Computed values

1. (010) AlAsGaSb surface (Cm), 8.0 Å film: DFT-HSE06 work function φ 4.7 eV
2. EuInPt$_{4}$ (F$\bar{4}$3m): DFT-HSE06 near-Fermi-level density of states (DOS, window half-width ≈ 0.4 eV) 0.389 states/eV per atom, spin polarisation in the vicinity of the Fermi level 25.03 %, maximum site-projected spin moment 6.877 μB
3. AsRh$_{6}$Sb$_{3}$Sr (P$\bar{6}$m2), Ni-for-Rh substitution (NiRh) (11-fold site), 1 in 18: DFT-PBEsol near-Fermi-level density of states (DOS, window half-width ≈ 0.4 eV) 0.469 states/eV per atom
4. WAu9Sn2 (P1), middle pair: DFT-r2SCAN near-Fermi-level density of states (DOS, window half-width ≈ 0.4 eV) 0.446 states/eV per atom
5. aluminum monosulfide (Fm$\bar{3}$m): MS2 near-Fermi-level density of states (DOS, window half-width ≈ 0.4 eV) 0.367 states/eV per atom
6. Mg$_{5}$Sr (P6/mmm), Ba-for-Sr substitution (BaSr), 1 in 12: DFT-r2SCAN energy of substitution -0.1 eV
7. Bi2Sb2SeTe5 (P2/m): rev-vdW-DF2 R(589 nm) 73.96 %, real refractive index (589 nm) 4.319, real refractive index (193 nm) 1.659, extinction coefficient κ (λ = 193 nm) 1.263
8. GeLa$_{3}$Pd$_{3}$ (Imm2): DFT-PBEsol ΔE$_{f}$ -0.8 eV/atom
9. NiSb$_{4}$SnZr$_{10}$ (C2): r2SCAN+rVV10 near-Fermi-level density of states (DOS, window half-width ≈ 0.4 eV) 0.790 states/eV per atom
10. AuBaO$_{2}$ (P6$_{3}$/mmc): mBEEF (remark: doubtful: a missing or small moment may come from starting with too little spin, or none) near-Fermi-level density of states (DOS, window half-width ≈ 0.2 eV) 1.653 states/eV per atom
11. CoIrMnPb (Imm2): DFT-HSE06 magnetic moment 1.4 μ_B/atom
12. Ga$_{6}$La$_{2}$Ni (Fm$\bar{3}$m): SevenNet-0 (machine-learned potential) compression modulus 83 GPa